Calculated properties

NaMn4O8 (C2/m), element: Na; r2SCAN; energy above the convex hull with all sodium removed 71 meV atom⁻¹